SevenNet-0 (machine-learned potential) predicts that In4PdNi (#123) has an elastic tensor component C44 of 13.38 GPa, a polycrystalline Poisson's ratio ν (Hill average) of 0.408, a longitudinal sound velocity vl (polycrystalline) of 3.383 km/s, a transverse sound velocity vt of the polycrystalline aggregate of 1.333 km/s and a ΘD (elastic) of 162.5 K.